Simulation summary

Calculations on orthorhombic PtGe2 (platinum germanide) (Pnnm) with SG4 yield a density of states within about 0.2 eV of the Fermi level of 0.369 states/eV per atom.

With LDA, we obtain for W3TaRh2 (Fmm2) a density of states within about 0.2 eV of the Fermi level of 0.969 states/eV per atom.

Calculations on hexagonal YPdAs (yttrium palladium arsenide) (P63mc) with HISS yield a density of states within about 0.2 eV of the Fermi level of 0.206 states/eV per atom.

Calculations on rhombohedral C1 Hf1 N1 Ta1 (R3m) with r2SCAN yield a density of states within about 0.2 eV of the Fermi level of 0.287 states/eV per atom, a mean Fermi velocity of 7.825 10⁵ m/s, a Drude plasma energy (mean over directions) of 6.944 eV, a Drude plasma energy (in the basal plane) of 7.623 eV, a Drude plasma energy (along c) of 5.334 eV and a resistivity times mean free path, ρλ (mean over directions) of 9.115 10⁻¹⁶ Ω m².

Calculations on tetragonal Mg-Ta-Co compound MgTaCo2 (P4/mmm) (+1.6% biaxial strain in the (001) plane) with LDA yield a density of states within about 0.2 eV of the Fermi level of 0.945 states/eV per atom, a mean Fermi velocity of 2.476 10⁵ m/s, a spin polarisation near the Fermi level of 8.98 % and a largest spin moment on one atom of 0.148 μB.

Calculations on monoclinic ZnPt2Si2 (zinc platinum silicide) (C2/m) with r²SCAN+rVV10 yield a density of states within about 0.2 eV of the Fermi level of 0.258 states/eV per atom.

Calculations on hexagonal LaPdSi (lanthanum palladium silicide) (P-6m2) (+1.2% uniaxial strain along [1-100]) with HSE06 yield a density of states within about 0.2 eV of the Fermi level of 0.573 states/eV per atom, a mean Fermi velocity of 4.961 10⁵ m/s, an energy relative to the unstrained cell of 1.054 meV/atom and a uniaxial stress, positive in tension of 1.010 GPa.

Calculations on WCo2 (Immm) with PBEsol yield a density of states within about 0.2 eV of the Fermi level of 1.292 states/eV per atom, a mean Fermi velocity of 2.574 10⁵ m/s, a spin polarisation near the Fermi level of -28.66 % and a largest spin moment on one atom of 0.455 μB.

Calculations on SrAgO2 (Cmmm) with SCAN yield a density of states within about 0.2 eV of the Fermi level of 0.175 states/eV per atom.

Calculations on hexagonal FeB (iron boride) (P-6m2) (+2.25% biaxial strain in the (11-20) plane) with r2SCAN yield a density of states within about 0.2 eV of the Fermi level of 0.427 states/eV per atom, a mean Fermi velocity of 3.731 10⁵ m/s, an energy relative to the unstrained cell of 15.72 meV/atom and a mean in-plane stress, positive in tension of 13.59 GPa.

With LDA, we obtain for hexagonal Pt-Rh compound Pt3Rh (P-6m2) a density of states within about 0.2 eV of the Fermi level of 1.798 states/eV per atom and a mean Fermi velocity of 3.048 10⁵ m/s.

With r²SCAN+D4, we obtain for tetragonal B1 In1 Sb2 (P-4m2) a density of states within about 0.2 eV of the Fermi level of 0.074 states/eV per atom.